DFT results

1. Mg2RuSn (space group P63/mmc): r2SCAN mean Bader basin volume (Mg) 6.9 Å³, mean Bader basin volume (Ru) 35.5 Å³, mean Bader basin volume (Sn) 28.0 Å³
2. BaSb (space group #187): r²SCAN+rVV10 shifted to the HSE06 gap refractive index at long wavelengths 3.15, electronic permittivity 9.94, birefringence at long wavelengths 1.410, birefringence at 589 nm 0.273, onset of direct absorption at 1 per μm 1.55 eV, calculated onset above band gap 0.92 eV